With r2SCAN+U, we obtain for 2H delafossite CoCuO₂ a bulk elastic modulus of 201 GPa.
Calculations on BiAu₂La₄ [I4̄2d, #122] with r2SCAN+rVV10 yield a magnetization M of 0.00 Bohr magnetons per atom.
Calculations on Bi₃Ba₇NaSe₃ [R3, #146] with a learned potential, on a structure that the potential relaxed and DFT didn't yield a mean atomic volume of the structure optimised with a machine-learned potential and not with DFT of 36.99 Å3/atom, an energy of formation ΔE_f from a machine-learned interatomic potential at the geometry optimized with that potential rather than DFT of -1.515 eV per atom and an energy relative to competing phases from a machine-learning potential, on a geometry optimized with the potential but not with DFT of 104 meV/atom.
With r2SCAN+rVV10, we obtain for the (101̄3) facet of ZrSc₂N₂ [P3̄m1, #164] an electron work function of 2.90 eV.
Calculations on AlSrLiN₂ [P2₁/c, #14] with DD-RSH-CAM with spin-orbit coupling yield a computed band gap of 4.14 eV.
Calculations on B₃ON₂F [P2₁/c, #14] with r2SCAN+rVV10 yield a ρ of 2.32 g/cm³ and an E_coh of 6.58 eV per atom.
With HSE06, we obtain for GaAgSiS₄ [I4̄, #82] a computed band gap of 3.44 eV.
Calculations on the (011̄8) facet of TaTi₂ScC₄ [R3̄m, #166] (slab: large) with learned potential, on a structure that it relaxed and DFT didn't yield a MLIP adsorption energy of H (MLIP-relaxed structure, no DFT relaxation) of -1.23 eV.